Compound & Space group & Case & Theory & Remark & Substitution energy [eV] \\
\hline
ZnHgCdS$_3$ & P3m1, trigonal & substitutional indium impurity at the zinc site, (0001) biaxial strain ε$_∥$ = +2% (ordered-cell indexing), 1 of 4 sublattice sites & r²SCAN & doubtful: it includes the strain energy of another functional's geometry & 0.73 \\